First-principles data

## oxidative attack of aqueous H₂O₂, together with HF, on the Ge–Si bond of the SiGe model cluster GeH(OH)₂-SiH₃, stepwise oxidation by 1 molar preassociated etchant with 3 added explicit waters
ωB97M-V/SMD//B3LYP-D4 results
remark: this method missed its lab check
electronic energy of the fourth intermediate relative to the separated reactants (with the bond broken and nothing in its place): -55.5 kJ/mol
electronic energy of the fifth transition state relative to the separated reactants (Ge-O forms, O-O breaks and 3 H transfers): 22.2 kJ/mol
product complex (PC) electronic energy relative to infinitely separated reactants: -506.0 kJ/mol